Simulation summary

Crystal & Space group & System & Method & Seebeck coefficient α for a doping density of 1e+18/cm³ at 900 K [μV/K] & Seebeck coefficient α for a doping density of 1e+19/cm³ at 900 K [μV/K] & Seebeck coefficient α for a doping density of 1e+20/cm³ at 900 K [μV/K] & Seebeck coefficient α for a doping density of 1e+21/cm³ at 900 K [μV/K] \\
\hline
Sr2ZrO4 & Pbam & electrons & HSE06+SOC & -611 & -414 & -224 & -84 \\